Computed values

According to MS2, TaSi2C3 [P3m1] has a density of states within about 0.2 eV of the Fermi level of 0.388 states/eV per atom.
At the vdW-DF-cx level, MnNiCu2 intermetallic [I4/mmm, no. 139] (with the lattice vectors of MnPtCu2) shows a density of states within about 0.2 eV of the Fermi level of 0.481 states/eV per atom, a mean Fermi velocity of 4.988 10⁵ m/s, a spin polarisation near the Fermi level of -28.24 % and a largest spin moment on one atom of 3.668 μB.
According to HSE06, V3Cu2 intermetallic [I4/mmm, no. 139] has a density of states within about 0.2 eV of the Fermi level of 0.518 states/eV per atom.
At the LDA level, TiAg intermetallic [Pmma, no. 51] shows a density of states within about 0.2 eV of the Fermi level of 1.449 states/eV per atom, a mean Fermi velocity of 2.403 10⁵ m/s, a spin polarisation near the Fermi level of -8.87 % and a largest spin moment on one atom of 0.344 μB.